Calculated properties

In-doped Σ13 (510)[001] symmetric tilt grain boundary in fcc Cu, solute on the Cu site 1.9 Å away from the interface plane, boundary area of 0.98 nm² per solute atom / r2SCAN (remark: this method missed its lab check) / solute binding energy relative to a substitutional site in bulk Cu, negative if bound: -0.36 eV